Computed values

With r²SCAN+rVV10, we obtain for monoclinic Pd2HfTaSe6 in Cm, no. 8 (non-spin-polarized) a ΔEf of -0.83 eV atom⁻¹.
Calculations on tetragonal MgCd2ZnTe4 in I-4, no. 82 with HSEsol yield a ΔEf of -0.66 eV atom⁻¹.
Calculations on tetragonal Fe2Al2Ge in I4/mmm, no. 139 with DFT (r2SCAN) yield a ΔEf of -0.04 eV atom⁻¹.
Calculations on cubic MnCoAs in F-43m, no. 216 with DFT (r2SCAN) yield a ΔEf of -0.25 eV atom⁻¹.
With r²SCAN+D4, we obtain for hexagonal Y2PtBiSb in P-6m2, no. 187 a ΔEf of -1.14 eV atom⁻¹.
Calculations on cubic Sr4Nd4N2H7F7 in F-43m, no. 216 with DFT (r2SCAN) yield a ΔEf of -2.27 eV atom⁻¹.
Calculations on trigonal TaB6 in P3m1, no. 156 with DFT (r2SCAN) yield a ΔEf of -0.14 eV atom⁻¹.
Calculations on monoclinic MnV4O5 in C2/m, no. 12 with r²SCAN+U yield a ΔEf of -2.09 eV atom⁻¹.